Computed values

compound, symmetry, system, theory, remark, result
HfPdP, P-62m, -, HSE, doubtful: it includes the strain energy of another functional's geometry, heat of formation -1.1 eV/atom
Ge4Sn2Te3Se3, C2/m, -, AM05, doubtful: it includes the strain energy of another functional's geometry, heat of formation -0.2 eV/atom
Mn6GaGe, No. 123, +2% biaxial strain in the (100) plane, HSE, -, net spin moment 1.0 Bohr magnetons per atom
Ba4ZnCuF12, No. 12, -, HSE, -, net spin moment 0.1 Bohr magnetons per atom
NaCdI3, No. 148, +2% biaxial strain in the (0001) plane, GLLB-SC, -, hole conductivity effective mass (directional harmonic mean) 1.634 m0
TaPt, Pm-3m, -, WC, -, volume per atom 17 Å³/atom
Hf2P3, No. 63, -, PET-OMat-S (machine-learned potential), -, volume per atom 18 Å³/atom
Ba3In2Se6, I4/mmm, -, MACE-MPA-0 (machine-learned potential), -, lowest Γ-point phonon frequency excluding acoustic modes (imaginary reported as negative) -33.19 cm⁻¹
delafossite LaCuO2, R-3m, -1.6% biaxial strain in the (10-10) plane, GGA-PBEsol, doubtful, hole conductivity effective mass (directional harmonic mean) 1.887 m0
Hf2SnSSe5, No. 156, +1% biaxial strain in the (0001) plane, rev-vdW-DF2, -, hole conductivity effective mass (directional harmonic mean) 0.285 m0; E_strain 1.995 meV per atom; mean biaxial stress (tension positive) 1.316 GPa
Sn3Cd2SeTe4, No. 160, -, GGA-PBEsol, -, ρ_calc 6.846 g/cm³; average nearest-neighbor distance 3.027 Å; lattice parameter along the a axis 4.332 Å; c 52.39 Å; Cd-site bond length averaged over the 6 nearest neighbours 3.016 Å
Cr2P2O7, No. 14, -, r²SCAN, doubtful, electron band mass 2.44 m0